Simulation summary

Crystal & Symmetry & System & Functional & Remark & Result \\
\hline
wurtzite ZnO & P63mc & +1.5% uniaxial strain along [11-20], other dimensions held & Tersoff (force field) & - & elastic strain energy 1.567 meV/atom; uniaxial stress σ (positive in tension) 2.709 GPa \\
Ge$_2$S$_5$SbSc & - & two-dimensional structure, under an in-plane biaxial strain of +0.5% & PBE & - & elastic strain energy 0.288 meV/atom; mean in-plane 2D stress (positive = tensile) 0.910 N/m \\
HfO$_5$W & Pm & -2% biaxial strain parallel to (010) & PBEsol & - & elastic strain energy 15.80 meV/atom; average in-plane stress (tensile positive) -8.938 GPa; N(E) within ~0.2 eV of E$_F$ 0.062 states/eV per atom \\
W3MoO12 & P4mm & +0.8% biaxial strain in the (001) plane & PBE & doubtful & elastic strain energy 2.217 meV/atom \\